First-principles data

Calculations on the (0001) surface of tin (Sn) (space group P63/mmc) (slab thickness 23.0 Å, H-passivated) with PBE (remark: doubtful) yield a DOS near E_F (about ±0.2 eV) of 0.028 states/eV per atom.
Calculations on the rock-salt aluminum arsenide(001) surface (space group Fm-3m) (15.8 Å slab) with MS2 yield a DOS near E_F (about ±0.2 eV) of 0.397 states/eV per atom.